Computed values

NiCu4 (C2/m), -1% biaxial strain in the (100) plane
functional: MEAM (force field)
V/N: 11 Å³ per atom